DFT results

CsNaRuCl6 (space group C2) | r²SCAN+rVV10 | electron mass (at 19° from the normal to the bc plane) 15 m_e
LaAlWO6 (space group P312) | r²SCAN shifted to the HSE06 gap | onset of direct absorption at 1 per μm 4.98 eV | calculated onset above band gap 0.38 eV | onset of direct absorption at 10 per μm 5.19 eV | direct absorption at 589 nm 0.00 per μm | efficiency of an ideal solar cell 0.5 μm thick by direct absorption 0.0 %
Pb5I2F8 (space group R3m) | r²SCAN+rVV10 | electron effective mass 1.70 electron masses
Hf2AuZn (space group P4/mmm) | r²SCAN | colour CIELAB (L*) 74 | colour CIELAB (a*) 2 | colour CIELAB (b*) 6 | colour CIELAB (C*) 6
LaMnGaO5 (space group Pbam) | r²SCAN+U | field gradient Vzz (La) 10.7 ×10²¹ V/m² | field gradient's asymmetry (La) 0.29 | quadrupole coupling size (La) 53.5 MHz | highest NQR line (La) 11.4 MHz | field gradient Vzz (Mn) -2.71 ×10²¹ V/m² | field gradient's asymmetry (Mn) 0.26
MnAg2Au (space group I-4m2) | r²SCAN | states at the Fermi level per eV per atom of its element (Mn 3d) 0.34 | states at the Fermi level per eV per atom of its element (Ag 4d) 0.040 | states at the Fermi level per eV per atom of its element (Au 5d) 0.067
Ba2FeRhO6 (space group Fm-3m) | r²SCAN+U | site moments (Fe) 3.92 μB | site moments (Rh) 1.00 μB | site moments (O) 0.25 μB
Ti2FeNiIr2Al2 (space group P-4m2) | r²SCAN | volume 13.4 Å³ per atom